| Formula | Symmetry | System | Method | Remark | Direct multiphonon capture cross-section at 300 K (hole capture at charge -1) [cm²] | Direct multiphonon capture cross-section at 150 K (hole capture at charge -1) [cm²] | Direct multiphonon capture cross-section at 450 K (hole capture at charge -1) [cm²] | Direct multiphonon capture coefficient at 300 K (hole capture at charge -1) [cm³/s] | Activation energy of the capture cross-section near 300 K (hole capture at charge -1) [eV] |
|---|---|---|---|---|---|---|---|---|---|
| monoclinic HfO2 | P21/c | Sr on Hf's site, net spin 0 μB at charge 0 and 1 μB at charge -1, in a metastable form at charge 0 | HSE06 + one-dimensional multiphonon theory | one charge is never the lowest (negative U); the host also self-traps holes; from an extrapolated curve; other routes probably dominate; such values missed their lab check badly, and real capture can be far faster | 4e-20 | 6e-23 | 7e-19 | 2.6e-13 | 0.21 |